{"formula": "Li2TaSe2", "sg": "P-4m2, tetragonal", "xc": "SevenNet-0 (machine-learned potential)", "remark": "doubtful: the cell is unstable against strain in DFT", "stiffness matrix element C11 [GPa]": 23.33, "stiffness matrix element C12 [GPa]": 44.68, "stiffness matrix element C13 [GPa]": 18.21, "stiffness matrix element C33 [GPa]": 34.12, "stiffness matrix element C44 [GPa]": -38.98}
{"formula": "Li4CuInSn2", "sg": "R-3m, rhombohedral", "xc": "PET-MAD-S 1.6 (machine-learned potential)", "stiffness matrix element C11 [GPa]": 91.85, "stiffness matrix element C12 [GPa]": 23.25, "stiffness matrix element C13 [GPa]": 6.95, "stiffness matrix element C33 [GPa]": 110.4, "stiffness matrix element C44 [GPa]": 7.31}
{"formula": "TiGe", "sg": "F-43m, cubic", "xc": "GGA-PBE", "remark": "doubtful: the cell is unstable against strain in DFT", "stiffness matrix element C11 [GPa]": 64.30, "stiffness matrix element C44 [GPa]": -6.02}
{"formula": "NaMoC3", "sg": "Pm-3m", "case": "on the lattice of NaMoO3", "xc": "DFT-LDA", "stiffness matrix element C11 [GPa]": 585.4, "stiffness matrix element C12 [GPa]": 87.34, "stiffness matrix element C44 [GPa]": -18.63}
{"formula": "Y3GaN4", "sg": "R-3m, rhombohedral", "case": "at the lattice parameters of Y3ScN4", "xc": "SevenNet-0 (machine-learned potential)", "stiffness matrix element C11 [GPa]": 197.5, "stiffness matrix element C12 [GPa]": 134.6, "stiffness matrix element C13 [GPa]": 79.94, "stiffness matrix element C33 [GPa]": 263.0, "stiffness matrix element C44 [GPa]": 44.93}
{"formula": "Pb2HfTiO6", "sg": "R3m, rhombohedral", "xc": "MACE-MPA-0 (machine-learned potential)", "remark": "doubtful: the cell is unstable against strain in DFT", "stiffness matrix element C11 [GPa]": 151.4, "stiffness matrix element C12 [GPa]": 177.7, "stiffness matrix element C13 [GPa]": 64.28, "stiffness matrix element C33 [GPa]": 197.5, "stiffness matrix element C44 [GPa]": -190.5}
{"formula": "Cu2Co3Ni3", "sg": "R-3m, rhombohedral", "xc": "PET-OMat-S (machine-learned potential)", "stiffness matrix element C11 [GPa]": 312.7, "stiffness matrix element C12 [GPa]": 146.4, "stiffness matrix element C13 [GPa]": 91.70, "stiffness matrix element C33 [GPa]": 367.3, "stiffness matrix element C44 [GPa]": 31.98}
{"formula": "InBN2", "sg": "R3m, rhombohedral", "xc": "GGA-PBEsol", "remark": "doubtful: the cell is unstable against strain in DFT", "stiffness matrix element C11 [GPa]": -83.84, "stiffness matrix element C12 [GPa]": 445.2, "stiffness matrix element C13 [GPa]": 113.5, "stiffness matrix element C33 [GPa]": 544.1, "stiffness matrix element C44 [GPa]": 56.74}